DFT results

amorphous SiO2 with 4.1 OH per nm², reaction O-H* + Zr(NMe2)4 → O-Zr(NMe2)3* + HNMe2 (Zr(NMe2)4 = tetrakis(dimethylamido)zirconium) at a full inhibitor layer of acetic acid (bound by AcOH + OH* → C2H3O2* + H2O; 3.4 per nm²), 1.45 nm² cell, gas at 10 Pa by transition-state theory on HSE06-D3(BJ)//r2SCAN+rVV10 (remark: not checked against measurements; from a constrained structure, not a true saddle; one patch of a glass that a learned potential made; the slab has a lower form; with estimated vibrations) -> log10 of the rate constant of the reaction from the adsorbed state in s⁻¹ (250 °C) 1.3
amorphous Si3N4 with 4.3 NH2 and 4.3 NH per nm², reaction [C2F3O2]* + HfCl4 → Cl* + [C2F3O2]HfCl3 at a full inhibitor layer of CF3COOH (bound by CF3COOH + NH2* → C2O2F3* + NH3; 3.4 per nm²), 1.16 nm² cell, gas at 10 Pa by transition-state theory on optB88-vdW//r2SCAN+rVV10 (remark: not checked against measurements; its edge-sharing tetrahedra may be unusually reactive; one patch of a glass that a learned potential made; the slab has a lower form; with estimated vibrations) -> log10 of the rate constant of the reaction from the adsorbed state in s⁻¹ (250 °C) -5.4